DFT results

r²SCAN gives Sc3CoGa3Ge2 [P-62m] ([1-100] axis strained by +1.5%, remaining dimensions unchanged) a density of states within about 0.2 eV of the Fermi level of 0.298 states/eV per atom, an energy relative to the unstrained cell of 2.136 meV/atom and a uniaxial stress, positive in tension of 2.679 GPa.
RPA@PBEsol predicts that NbMnIrAl [F-43m] (remark: doubtful: it includes the strain energy of another functional's geometry) has a formation energy of -0.6 eV/atom.
PET-OMAD-S (machine-learned potential) predicts that Ca3Mg3In2Ga [P-62m] (remark: without LO-TO splitting) has a highest zone-center phonon frequency of 204 cm-1.
HSE03 predicts that Mo2AuSe4 [Fd-3m] (keeping the Cr2AuSe4 lattice) has a largest spin moment on one atom of 2.371 μB.